{"formula": "N at the Σ13 symmetric tilt grain boundary of hcp Ru with boundary plane (31-40) and tilt axis [0001]", "case": "solute concentration at the boundary of 1 atom/0.83 nm²", "xc": "RPBE", "remark": "the same calculation in r2SCAN missed its lab check", "solute binding energy at the most stable site relative to an interstitial site in bulk Ru, negative if bound [eV]": -1.39}